Calculated properties

| compound | symmetry | system | theory | remark | result |
|---|---|---|---|---|---|
| CdPb2Se2Te | Immm, No. 71 | - | MACE-MPA-0 (machine-learned potential) | - | polycrystalline shear modulus in the Voigt-Reuss-Hill approximation 13.79 GPa; VRH Young's modulus 37.40 GPa; Poisson's ratio (Voigt–Reuss–Hill average) 0.356; polycrystalline longitudinal sound velocity 2.852 km s⁻¹; transverse sound velocity vt of the polycrystalline aggregate 1.349 km s⁻¹; Debye temperature from elastic constants 146.0 K |
| CoLaC | P42/mmc, No. 131 | neutral C-on-Co antisite defect, 24 atoms per supercell | r²SCAN | doubtful | average DOS within approximately ±0.4 eV of the Fermi level 0.356 states/eV per atom; spin polarization around the Fermi energy -5.01 %; cell spin magnetic moment 1.474 Bohr magnetons; maximum site-projected spin moment 1.596 Bohr magnetons |
| In6P5As | Pm, No. 6 | Si-for-P substitution (site 2 of 5), 1-in-10 replacement | TPSS | doubtful | cell spin magnetic moment 0.252 Bohr magnetons; maximum site-projected spin moment 0.030 Bohr magnetons |
| Y4Rh3Pd | P4/mmm | neutral Pd vacancy, 32-atom cell, from the pure elements | MS-B86bl | doubtful: it includes the strain energy of another functional's geometry | defect formation enthalpy ΔHf 1.72 eV |
| PtCsF6 | - | (11-20) film, with a thickness of about 8 Å, orientation given in the ordered crystal's own axes | HSE | - | calculated band gap Eg 0.00 eV |
| YbCsI3(100) surface | Pnma, No. 62 | d_slab = 8.6 Å | HSE12 | doubtful: it includes the strain energy of another functional's geometry | E_surf 0.16 J/m² |
| TiNaK2OF5(100) surface | I4mm, No. 107 | d_slab = 11.7 Å | HSE | - | calculated direct band gap 5.988 eV |
| In4Cu2Sr3 | C2/m, No. 12 | - | PET-MAD-S 1.6 (machine-learned potential) | - | bulk modulus B 39 GPa |
| VLa2MgO6 | R-3, No. 148 | neutral Mg-on-La antisite defect, 30 atoms per supercell | TASK | - | cell spin magnetic moment 2 Bohr magnetons; maximum site-projected spin moment 1.029 Bohr magnetons |
| CrSrF5 | C2/c, No. 15 | neutral interstitial F, vs. pure elements, 28 atoms/cell | HSE | doubtful: it includes the strain energy of another functional's geometry | defect formation enthalpy ΔHf 0.58 eV |
| ScHf2Al3 | Imma | - | OFR2 | doubtful: it includes the strain energy of another functional's geometry | ΔEf -0.39 eV/atom |
| Pd2Co5Fe(11-20) surface | P3m1, No. 156 | d_slab = 6.4 Å | MACE-MPA-0 (machine-learned potential) | - | E_surf 1.97 J/m² |
| AuMn3N | Pm-3m, No. 221 | As-for-N substitution, 1-in-8 replacement | r²SCAN | not the ground state | average DOS within approximately ±0.4 eV of the Fermi level 0.295 states/eV per atom; spin polarization around the Fermi energy -19.46 %; cell spin magnetic moment 88.31 Bohr magnetons; maximum site-projected spin moment 3.577 Bohr magnetons |
| PtSe(101) surface | P42/m, No. 84 | d_slab = 9.6 Å | r²SCAN | - | electron affinity 5.06 eV |
| CaSrSb(100) surface | I4/mmm, No. 139 | d_slab = 12.1 Å | GGA-PBEsol | doubtful: a missing or small moment may come from starting with too little spin, or none | calculated band gap Eg 0.00 eV |
| Sr5TaSb3O15 | P3m1 | - | r²SCAN0 | doubtful: it includes the strain energy of another functional's geometry | enthalpy of mixing ΔH_mix from the P-3m1 end members Sr5Ta4O15 and Sr5Sb4O15 -3.777 meV/atom |
| monoclinic aluminium niobate(110) surface | - | d_slab = 3.6 Å | rVV10 | - | IP 7.37 eV |
| Ca2NH | R-3m | (11-20) surface, 14.1 Å film | r²SCAN | - | calculated band gap Eg 1.57 eV |
| Zn5Pt5La2 | Pmmm, No. 47 | neutral Zn vacancy defect (next to 4 Pt and 4 Zn), 24 atoms per supercell | r²SCAN | - | average outward displacement of the defect's nearest neighbors 0.010 angstrom; maximum atomic displacement in the host lattice 0.070 angstrom |
| Rh2Ir3 | I4/mmm, No. 139 | Cu-for-Rh substitution, 1-in-10 replacement | HSE | - | average DOS within approximately ±0.4 eV of the Fermi level 0.778 states/eV per atom |
| Bi2Sb2SeTe5 | C2/m, No. 12 | neutral Sb-on-Te antisite defect (next to 3 Bi), 40 atoms per supercell | rVV10 | - | average outward displacement of the defect's nearest neighbors -0.106 angstrom; maximum atomic displacement in the host lattice 0.118 angstrom |
| Au3Ba2Si | Pmm2, No. 25 | Ag-for-Au substitution (next to 2 Si), 1-in-12 replacement | r²SCAN | - | energy of substitution 0.88 eV |
| SrPtO3 | Cmcm | neutral Pt vacancy, 30-atom cell, from the pure elements | GGA-PBEsol | doubtful | defect formation enthalpy ΔHf 3.77 eV |
| Mo5Se8Te2 | - | neutral Se vacancy defect (site 7 of 8) in a sheet, vs. pure elements, 30 atoms/cell | PET-OMAD-S (machine-learned potential) | - | defect formation enthalpy ΔHf 2.86 eV |
| CsKZn2P2 | C2/m | - | AM05 | - | calculated band gap Eg 0.69 eV |
| MgLiFrTe2(100) surface | I-4m2, No. 119 | d_slab = 6.9 Å | HSE | - | mean NN distance 2.922 angstrom; film thickness t from the outermost nuclear positions 4.914 angstrom; separation of the closest pair of atoms 2.579 angstrom |
| Ca4PrB3O10 | Cm | neutral B vacancy (site 1 of 2), 36-atom cell | r²SCAN | - | cell spin magnetic moment 3 Bohr magnetons; maximum site-projected spin moment 1.754 Bohr magnetons |
| BaAl2S4 | P4/nbm | (100) surface, 3.8 Å film | HISS+SOC | doubtful: it includes the strain energy of another functional's geometry | E_surf 0.27 J/m² |
| TaMoS3Te | P2/m | sheet, 1 layer | MS0 | doubtful | work function φ 4.96 eV |
| LiCrP2O7 (lithium chromium pyrophosphate) | P21, No. 4 | - | PBEsol+DMFT | - | long-time d-shell moment in the paramagnet (maximum over sites) 2.946 Bohr magnetons; instantaneous d-shell moment (maximum over sites) 3.072 Bohr magnetons |
| KCuF3 (potassium copper trifluoride) | Pm-3m, No. 221 | neutral F vacancy defect, vs. pure elements, 40 atoms/cell | rev-vdW-DF2 | doubtful: it includes the strain energy of another functional's geometry | defect formation enthalpy ΔHf 3.12 eV |
| Al2Pt2Ba | I4/mmm, No. 139 | - | r²SCAN-L | doubtful: it includes the strain energy of another functional's geometry | ΔEf -0.97 eV/atom |